Computed values

At the r2SCAN+rVV10 level, the reaction SiMe3(NMe2) → C5H14NSi* + H* (by C-H scission, with the H going to the surface's N; SiMe3(NMe2) = (dimethylamino)trimethylsilane) on clean TiN(100) (1.16 nm² cell) (remark: not checked against measurements) shows a reaction energy (from the separated reactants to the adsorbed products) of -0.25 eV.

According to a collision-limit estimate on ωB97M-V//PBE0-D3(BJ), the gas-phase reaction VOF3 → VOF2 + F (remark: not checked against measurements) has a log10 of an upper bound on the high-pressure rate constant in s⁻¹ (200 °C) of -33.0, a log10 of an upper bound on the high-pressure rate constant in s⁻¹ (300 °C) of -24.2 and a log10 of an upper bound on the high-pressure rate constant in s⁻¹ (400 °C) of -17.9.

According to LAK on r2SCAN geometries, an O atom (bonded to 1 In and 2 Ga; 3.42 Å from the defect) at interstitial H (charge +1; as a hydroxyl; nearest metals Ga at 2.5 Å, Ga at 2.7 Å, In at 2.8 Å, Ga at 3.3 Å and Ga at 3.9 Å) in low-density amorphous InGaZnO4 (4.75 g/cm³) (remark: such values missed their lab check; a learned potential made the glass; includes a lasting rearrangement of the glass) has a quadrupole coupling C_Q of ¹⁷O of 6.63 MHz.

At the HSE06 ΔSCF on r2SCAN+rVV10 geometries level, a Hf atom (in Cl3Hf; bonded to 3 Cl, and to 2 N of the surface) of the adsorbed product of the step N-H* + HfCl4 → N-HfCl3* + HCl on (NH2 + H)/AlN(10-10) (one Al-NH2 bond per top Al, one N-H bond per top N) (coverage 1.08 per nm²) (remark: its lab check passed, but had no case like this; its calibration, in a metal, may not carry over; the product may have lower forms; less sure for a transition metal in a compound) shows a core-level Hf 4f7/2 binding energy (from the vacuum level of the adsorbate-free surface, calibrated to one measured line) of 20.54 eV.

According to PBE0-D3(BJ)//ωB97X-D3(BJ), the gas-phase ion-pair formation e⁻ + WF6(NHMe2) → WF5(NHMe2)⁺ + F⁻ + e⁻ (remark: not checked against measurements) has a thermochemical threshold energy at 0 K of 8.42 eV.

At the PBEsol on HSE06 geometries level, Co in an interstitial position in 4H-SiC (space group P63mc, hexagonal) (4H polytype, charge +1, spin 1, about C3v symmetry, nucleus: C with 4 Si at 1.89 to 1.95 Å and 1 Co at 2.29 Å, 2.29 Å from the atom with the most spin, mean of 3 alike) shows an isotropic ¹³C hyperfine coupling a of 19.7 MHz, an axial ¹³C hyperfine coupling b (A∥ = a + 2b) of 3.83 MHz and a net spin on the atom (in its Voronoi cell) of 0.060 electrons.

According to B3LYP-D4/C-PCM, the third transition state in the aqueous cleavage of the Si-As bond of Si(OH)3-AsH2 (a cluster model of arsenic-doped silicon) by OH⁻ (3 further explicit waters, etchant at 1 mol/L, associative path; at this point: H transfer) has a Si-As distance (bond to the leaving group) of 3.994 Å and a magnitude of the imaginary frequency of 1216 cm-1.

According to HSE06, a Sn dopant on a Hf site in monoclinic HfO2 (charge -1, spin 1/2, about C1 symmetry, nucleus: O with 3 Hf at 2.09 to 2.21 Å and 1 Sn at 2.36 Å, 2.36 Å from the atom with the most spin) (remark: this charge is never the stable one) has a net p spin on the atom (in its PAW sphere) of 0.029 electrons.

At the HSE06 level, P42/nmc HfO2 containing 6.25 cation% Si and non-compensating O vacancies on 3.12% of the O sublattice (stress-free, one quasi-random Hf30Si2O62 cell) (remark: not checked against measurements; the tetragonal cell is distorted, and is tetragonal only on average) shows a shortest edge of the pseudocubic cell of 5.026 Å, a middle edge of the pseudocubic cell of 5.047 Å and a longest edge of the pseudocubic cell of 5.193 Å.

According to r2SCAN, a N antisite on the Ga site in α-GaN (charge +2, Cs symmetry, local vibrational mode: the 7th highest of 7, mostly of atoms other than the defect's N, in a phonon gap) (remark: its lab check passed, but had no case like this) has a harmonic wavenumber of 417 cm-1 and a harmonic wavenumber (¹⁵N in place of ¹⁴N at the defect's N) of 416 cm-1.

According to rev-vdW-DF2//r2SCAN+rVV10, the reaction Ru(tmm)(CO)3 → Ru(tmm)(CO)3* (between the inhibitors; Ru(tmm)(CO)3 = tricarbonyl(trimethylenemethane)ruthenium) at a full inhibitor layer of ethanol (bound by EtOH → C2H5O* + ½ H2; 5.7 per nm²), less one molecule per cell, on Ru (0001), bare (1.57 nm² cell) (remark: not checked against measurements; the inhibitors move aside, over an unknown barrier; the top may be a constrained point on the way into the layer) has a transition-state energy (relative to the separated reactants) of 0.35 eV and an activation barrier (from the adsorbed state) of 0.68 eV.

At the PBEsol level, the band of the Ge-H stretch of GeH bonded to three Ge (9 modes per cell) on H–Ge(111) (one Ge–H bond per surface Ge) (1.2 nm² cell) shows a mean length of the stretching bonds of 1.553 Å.

At the r2SCAN+rVV10 level, one N2 molecule in BPSG dielectric containing three boron and two phosphorus atoms per 14 silicon atoms (represented by Si28B6P4O75) (at one cell's lowest site, centred 2.88 Å from the nearest atom of the undisturbed glass, closest contact N to O 2.84 Å) (remark: not checked against measurements; the glass is a bond-switching model) shows a solution energy (from the free gas, negative if bound) of -0.25 eV and a zero-point correction to the solution energy of 0.03 eV.

According to RPBE, the SiH3Cl adsorption complex on clean Co(0001) (coverage 1.19 per nm², reacted: split into SiH2Cl (on Co) and H (on Co), 1 Si-H bond opened) has a shortest bond from adsorbate Si to surface Co of 2.25 Å.

At the HSE06 level, O vacancy in the vicinity of the a-Al2O3/a-ZrO2 interface (4.2 Å into the amorphous ZrO2 from interface 1, at a site bonded to 3 Zr) (remark: one site in one model; this method missed its lab check) shows an isotropic Zr-91 hyperfine coupling of the atom with the most spin (charge state +1) of -49.6 MHz.

At the RPBE//rev-vdW-DF2 level, the elementary step Ti(C2H5)(CH3)Cl2* + * → Ti(C2H4)(CH3)Cl2* + H* on Al3Ti(110) with Al termination (remark: further bonds break past the saddle) shows an activation barrier from the adsorbed reactant of 0.99 eV.